Simulation summary

bcc cobalt / PBEsol / net magnetization 1.70 Bohr magnetons per atom [experiment: saturation moment per atom 1.41 μB (bcc)]
LiLaAg4Ge4 (P4mm) / PBEsol / electronic density of states near the Fermi level (within about 0.2 eV) 0.435 states/eV per atom
Sc2InAlN4 (Cmmm, No. 65), uniaxial strain ∥ [100]: -1% / LAK / hole effective mass mh* harmonically averaged over directions 0.381 m₀ / E_strained − E_unstrained 1.456 meV/atom / uniaxial stress σ (positive in tension) -4.088 GPa
fluorite-type Al2Cu (Fm-3m, No. 225), at a pressure of 20 GPa / EAM (force field) (remark: without LO-TO splitting) / highest Γ-point phonon frequency 309 cm⁻¹
Cd6SeTe5 (P2/m, No. 10) / PET-OMAD-S (machine-learned potential) / B0 55 GPa
CaNi4S8 (R-3m, No. 166) / PBE (remark: not the ground state) / heat of formation -0.48 eV/atom
Mg2HgSTe2 (P3m1, No. 156) / PET-MAD-S 1.6 (machine-learned potential) (remark: without LO-TO splitting) / highest Γ-point phonon frequency 296 cm⁻¹
ScIn3N4 (Pm-3m) / r2SCAN / Poisson's ratio (Hill) 0.256 / longitudinal sound velocity vl (polycrystalline) 6.764 km s⁻¹ / vt (polycrystal) 3.874 km s⁻¹ / Debye temperature from elastic constants 553.5 K
Al3GaSb2As2 (Fmm2) / PET-OMAD-S (machine-learned potential) / isotropic shear modulus μ (Hill approximation) 32.32 GPa / Hill Young's modulus EH 81.48 GPa
perovskite lanthanum scandate, uniaxial strain ∥ [100]: +4.5% / MACE-MPA-0 (machine-learned potential) / lowest zone-centre optic mode frequency (negative when imaginary) 85.09 cm⁻¹
In2AlP3 (P3m1, No. 156) / GFN1-xTB (tight binding) / cell volume per atom 24.6 Å³/atom
Ru3Ni (P-6m2) / PBE (remark: without LO-TO splitting) / highest Γ-point phonon frequency 267 cm⁻¹
Re3Co3Pt2 (P-6m2, No. 187) / PET-OMat-S (machine-learned potential) / B0 253 GPa
Rb2SrSnBr6 (P21/c) / PBE / average electron effective mass 0.33 m₀
BaPbTiSnO6 (Ama2, No. 40) / PBE / cell volume per atom 15.3 Å³/atom
CoPdGe2 (Pmn21, No. 31), uniaxial strain ∥ [100]: +1.5% / PET-MAD-S 1.6 (machine-learned potential) / E_strained − E_unstrained 1.297 meV/atom / uniaxial stress σ (positive in tension) 1.567 GPa